According to a mean-field microkinetic model on optB88-vdW//rev-vdW-DF2 (worse than guessing on published processes), thermal ALD of Mo5Si3 on Si-terminated Mo5Si3(110) from MoI4, then Si2H6 (doses: 10 Pa for 2 s then 100 Pa for 10 s, with 5 s purges) (remark: this model missed its lab check; growth from the precursor alone may be false; some by-products' volatility is assumed; no growth of Mo5Si3; that may be false, as this functional puts deposition too far uphill) has a net Mo growth per cycle (100 °C) of 0.00 atoms/nm², a net Si growth per cycle (100 °C) of 0.00 atoms/nm², a net Mo growth per cycle (200 °C) of 0.00 atoms/nm², a net Si growth per cycle (200 °C) of 0.00 atoms/nm², a net Mo growth per cycle (300 °C) of 0.059 atoms/nm² and a net Si growth per cycle (300 °C) of 0.12 atoms/nm².